[r²SCAN] GeN31Sc33 (P4mm): largest atomic moment = 0.19 μB, magnetisation = 0.01 T, size of the spin polarisation at Fermi level = 22 %